Calculated properties

We ran RPA (VASP, free layers: 2, layers: 4) on O* on +1%-strained Cu_ML/Rh/Cu(111) and found that its O adsorption energy at 1/4 ML is -1.95 eV and its O adsorption energy from 1/4 to 1/2 ML is -0.25 eV.